* Ta2O5 [Cmmm], (110) surface, 11.0 Å film: LDA valence band maximum below the vacuum level 6.81 eV
* Mo2WTaS8 [Cm], sheet, 1 ML: r2SCAN+D3(BJ) density of states within about 0.2 eV of the Fermi energy 0.237 states/eV per atom
* W4Ta2CN5 [Cm]: SCAN density of states within about 0.4 eV of the Fermi energy 0.389 states/eV per atom
* Cu3Au-type InNi3(111) surface, 8.6 Å slab: RPBE density of states within about 0.2 eV of the Fermi energy 1.101 states/eV per atom, near-E_F spin polarization -57.43 %, maximum spin magnetic moment on a single atom 0.330 μB
* zinc blende HgSe(110) surface [F-43m], 10.9 Å slab: HSE06 valence band maximum below the vacuum level 5.72 eV; vs lab value: HgSe (F-43m): ionisation energy = 5.8 eV (photoelectric threshold)
* NiPtGeSi [Pmc21]: PBE theoretical energy band gap 0.00 eV
* Al3GaAsSb3 [R3m], neutral vacant Sb site (VSb) (next to 1 Al and 3 Ga), 32-site supercell, all Δμ = 0 relative to the elemental phases: r²SCAN E_f 3.21 eV
* alpha-quartz SiO2(0001) surface, 5.5 Å slab: PBEsol electron affinity χ 4.78 eV; vs lab value: SiO2 (phase not stated): electron affinity = 0.9 eV
* Ge [P63/mmc], (0001) surface, 12.0 Å film: PBEsol (remark: doubtful) surface energy 0.51 J m-2; vs lab value: Ge (Fd-3m): surface energy = 1.06 J/m² ({111} implied)
* L12 FeNi3, neutral H at an interstitial site (H(i)), iron-rich, 32 atoms/cell: PBE E_f 0.12 eV
* Li [Im-3m], (110) surface, 12.1 Å film: PBE surface energy 0.50 J m-2
* α-ZrNI, sheet, 2L: PBE+D3(BJ) cleavage energy 0.28 J m-2